Simulation summary

amorphous GeTeSe (atomic ratio Ge:Te:Se = 8:42:50) / r2SCAN+rVV10 (remark: a learned potential made the glass) / mass per unit volume 5.00 g/cm^3